* bare Ru(0001) slab, O atom (in O3Ru; bonded to Ru, and to Ru of the surface) of the adsorbed product of the step RuO4 → RuO3* + O*, coverage 0.99 × 10¹⁴ cm⁻²: r2SCAN+rVV10 (remark: the product may have lower forms) O-Ru bond distance 1.85 angstrom, O–Ru(surf) bond length 1.94 angstrom, vertical position with respect to the top non-H surface atom prior to adsorption 2.0 angstrom
* TiSi2(001) (Strukturbericht C54, clean surface), O atom (in O4Ru; bonded to Ru, and to Si and Ti of the surface; one of 4 alike) of reacted RuO4 (split into O3Ru (on Si and Ti) and O (on Si and Ti)), coverage 0.64 × 10¹⁴ cm⁻²: r2SCAN+rVV10 (remark: the thin slab distorts; the surface is metastable, as it has a lower form; other products may be lower) O-Ru bond distance 2.01 angstrom, O–Si(surf) bond length 1.69 angstrom, O–Ti(surf) bond length 2.07 angstrom, vertical position with respect to the top non-H surface atom prior to adsorption 1.2 angstrom
* amorphous Si3N4 with areal densities of 4.3 × 10¹⁴ NH2/cm² and 4.3 × 10¹⁴ NH/cm², O atom (bonded to Ru, and to N of the surface) of intact adsorbed RuO4, coverage 0.86 × 10¹⁴ cm⁻²: r2SCAN+rVV10 (remark: one small patch, and a learned potential made the glass; the surface is metastable, as it has a lower form; a bond of the surface opens) O-Ru bond distance 1.91 angstrom, O–N(surf) bond length 1.42 angstrom, vertical position with respect to the top non-H surface atom prior to adsorption -0.3 angstrom
* amorphous SiO2 after drying, with 1.4 free OH/nm² and exposed, strained Si centers, O atom (bonded to Ru; one of 3 alike) of intact adsorbed RuO4, coverage 0.69 × 10¹⁴ cm⁻²: r2SCAN+rVV10 (remark: one small patch, and a learned potential made the glass; the surface is metastable, as it has a lower form) O-Ru bond distance 1.68 angstrom, vertical position with respect to the top non-H surface atom prior to adsorption 0.1 angstrom
* Si(111), with one H on each top Si atom, O atom (bonded to Ru, and to Si of the surface; one of 2 alike) of intact adsorbed RuO4, coverage 0.87 per nm²: r2SCAN+rVV10 (remark: at best metastable, as a reacted form is lower; a bond of the surface opens) O-Ru bond distance 1.89 angstrom, O–Si(surf) bond length 1.71 angstrom, vertical position with respect to the top non-H surface atom prior to adsorption 1.8 angstrom